r2SCAN ΔSCF predicts that N replacing O in InGaZnO4 (P2/m, No. 10) (Ga and Zn ordered in rows, charge -1, on the O site with 2 Ga at 1.90 Å and 2 Zn at 1.99 to 2.34 Å, atom: Zn with 1 N at 1.93 Å and 4 O at 2.00 to 2.48 Å, 1.9 Å from the defect) (remark: such values missed their lab check, which had only other elements) has a Zn 2p core-level binding energy shift from the defect-free crystal of -0.77 eV, an initial-state contribution to the Zn 2p core-level shift relative to the perfect crystal of -0.51 eV and a final-state contribution to the Zn 2p core-level shift relative to the perfect crystal of -0.26 eV.